Calculated properties

diamond cubic Si (Fd-3m), Al on Si's site next to interstitial C, charge 0, C2v symmetry by HSE06 at r²SCAN's lattice => mean distance from C to 2 Si neighbours (for the defect's C, 64-site cell, one k-point) 1.810 Å, bond length Al-C (at the defect, 64-site cell, one k-point) 1.880 Å
quartz (SiO$_{2}$) (P3$_{2}$21), substitutional C impurity at the O site (CO), charge -1, C1 symmetry by DFT (r2SCAN) => mean distance from C to 2 Si neighbours (for the defect's C) 1.746 Å, net spin moment 1 μB